DFT results

When a C atom (bonded to 2 H, N and C; one of 2 alike) of intact adsorbed HNEt2 on amorphous HfO2 bearing 6.7 OH groups per square nanometer (at a coverage of 0.84/nm²) is calculated with PBEsol ΔSCF on r2SCAN+rVV10 geometries (remark: its lab check passed, but had no case like this; one small patch, and a learned potential made the glass), the C 1s core ionization energy (relative to the vacuum level of the surface with no adsorbate, calibrated using one experimental peak) is 290.29 eV.
When the Zn_Si defect in 3C-SiC [F-43m] (total magnetic moment 1 μB for q = -1 and 0 μB for q = -2) is calculated with r²SCAN (remark: such barriers missed their lab check, and real ones can be far lower), the classical electron-capture energy barrier from the crossing of the configuration-coordinate curves, initial charge -1 is 0.08 eV.
When the etch step *SnF + *O + HF(g) + H2O(g) → *SnF-F + *O-H + H2O(g), where F is shared with Sn and Sn (HF splitting its H-F bond over SnF and O, with H2O as the proton's relay) on fluorinated rutile SnO2(110), with 4.7 terminal F and 4.7 bridging F per nm² (1.29 nm² cell) is calculated with r2SCAN+rVV10 (remark: sensitive to the slab's thickness; the saddle covers only a later part of the step), the Bader charge of the reacting Sn atom at the transition state is 2.66 e and the Bader charge of the reacting F atom at the transition state is -0.71 e.
We ran r²SCAN on N at the Σ11 (332)[1-10] STGB in fcc Cu (interstitial solute, areal density 3.34 nm⁻²) and found that its d_min(N-Cu) is 2.07 Å, its minimum N-N distance is 2.53 Å, its q_Bader(N solute) is -1.09 e and its expansion normal to the boundary relative to the clean boundary is 0.06 Å.